Computed values

r²SCAN on r²SCAN+rVV10 geometries predicts that a Wulff-shaped particle of α-PbO2-type (Pbcn) TiO2 (Δμ(H2O) = -1.0 eV vs. the isolated molecule at 0 K, from bulk and surface energy terms alone) (remark: the same calculation in r2SCAN+rVV10 missed its lab check; probably wrong, as the bulk phases come out in the wrong order) has an equivalent sphere diameter above which it is more stable than the rutile (P42/mnm) phase (at that phase's density) of 12 nm.